Simulation summary

Q: What does r²SCAN+U give for tetragonal sodium barium cerium fluoride NaBa2CeF8 [I-4m2, tetragonal]?
A: The site moments (Ce) is 0.95 μB.

Q: What does r2SCAN meta-GGA give for monoclinic lithium calcium plutonium oxide LiCa2PuO6 [P21/c, monoclinic]?
A: The site moments (Pu) is 1.14 μB.

Task: estimate the r²SCAN+U result for Cs2KFeF6 [Fm-3m].
Answer: site moments (Fe) 4.10 μB and site moments (F) 0.09 μB

Task: estimate the r2SCAN meta-GGA result for tetragonal intermetallic Ba4MgAg [P4/mmm, tetragonal].
Answer: site moments (Mg) 0.10 μB and site moments (Ag) 0.08 μB